With r²SCAN, we obtain for the Σ13 (320)[001] symmetric tilt grain boundary in diamond-cubic Si a shortest Si-Si distance of 2.30 Å.